First-principles data

[hybrid DFT (HSE06)] (1 0 1) Au4Cu surface (I4/mmm), 8.5-Å-thick slab (remark: doubtful: it includes the strain energy of another functional's geometry): surface energy γ = 1.11 J/m2 [expt.: Cu0.2Au0.8 (alloy): mean surface energy 1.14 J/m² (1123 K)]
[AM05] Pt6Al5In3Si (R3): formation energy per atom = -0.65 eV per atom
[DFT (r2SCAN)] LiCu3MnS4 (P-43m), neutral Cu-on-Mn antisite, 36-atom cell, from the pure elements (remark: doubtful: it includes the strain energy of another functional's geometry): defect formation enthalpy ΔH_f = 1.99 eV
[rVV10] (1 1 1) fluorite-type neptunium dihydride surface, 11.8-Å-thick slab (remark: not the ground state): density of states within about 0.2 eV of the Fermi energy = 0.967 states/eV per atom, spin polarisation of the electronic states near the Fermi level = 64.29 %, largest atomic spin magnetic moment = 3.045 μB